| crystal | space group | method | atomic volume [Å3/atom] |
|---|---|---|---|
| AlGaOs2RuSi3 | #2 | r²SCAN | 14 |
| K2Cd2Te3 | C2/c | r2SCAN+rVV10 | 36 |